DFT results

Within HSEsol, PbSiCS (R3m) is found to have a calculated direct band gap of 1.071 eV.
Within DFT-LDA, the (110) surface of CsSc3Au2Te6 (C2/m) (4.0 Å film) is found to have a calculated direct band gap of 0.797 eV.